First-principles data

* PdNi (C2/m), (100) surface, 17.1 Å film: DFT-LDA calculated electronic band gap 0.00 eV
* γ-CuTi-type ZrAg, (1 1 0) slab, 9.7 Å thick layer: GGA-PBEsol density of states within about 0.2 eV of the Fermi energy 0.826 states/eV per atom
* rhombohedral InGa₂AlAs₄ (No. 160): HSE06+D3(BJ) calculated largest energy gap near the Fermi level 0.828 eV, calculated electronic gap between occupied and empty levels 0.828 eV
* orthorhombic In₄GaPAs₄ (No. 44): SevenNet-0 (machine-learned potential) Debye temperature derived from elastic moduli 218.4 K
* rhombohedral GaP (No. 166), neutral P_Ga defect, biaxially strained by +0.75% in the (0001) plane, supercell of 28 atoms, phosphorus-rich: PET-OMat-S (machine-learned potential) defect formation energy 1.08 eV
* CdPb (P-6m2), (11-20) surface, 8.5 Å film: GGA-PBEsol (remark: doubtful) density of states within about 0.2 eV of the Fermi energy 0.491 states/eV per atom
* GaN, neutral V_N defect, supercell of 36 atoms, under gallium-rich conditions: GGA-PBE defect formation energy 2.65 eV
* trigonal ordered InSe₀.₅S₀.₅ (No. 156): PBE+D3(BJ) calculated largest energy gap near the Fermi level 0.539 eV, calculated electronic gap between occupied and empty levels 0.539 eV
* Hf4N3 (R3m): GGA-PBE calculated electronic band gap 0.00 eV
* orthorhombic CoTe₂, Cu_Co defect, sublattice concentration 1/8: DFT-LDA (remark: doubtful: it includes the strain energy of another functional's geometry) substitutional energy 0.44 eV
* tetragonal LaSc₂S₄I (No. 123), neutral V_S defect, 32-atom supercell, referenced to the pure elements: GGA-PBE (remark: doubtful: it includes the strain energy of another functional's geometry) defect formation energy 2.90 eV
* orthorhombic W₃VS₈ (No. 25), neutral v_S defect (site 4 of 4), 24-atom supercell, referenced to the pure elements: PBE+D3(BJ) defect formation energy 3.51 eV
* MgCd3O4 (Pm-3m): PBE+D3(BJ) (remark: doubtful) density of states within about 0.4 eV of the Fermi energy 0.025 states/eV per atom
* B20 MnSi (P213), (001) surface, 6.7 Å film: DFT-LDA density of states within about 0.2 eV of the Fermi energy 0.745 states/eV per atom, DOS spin polarization near EF -25.12 %, maximum site-projected spin moment 2.503 μB
* orthorhombic ordered W₀.₂₅Mo₀.₇₅ (No. 71), (0 1 0) slab, 6.7 Å thick layer: DFT-LDA work function φ 4.97 eV
* tetragonal Ti₂ZrCN₂ (No. 107), (1 1 0) slab, 8.7 Å thick layer: GGA-PBEsol γ_surf 1.50 J/m2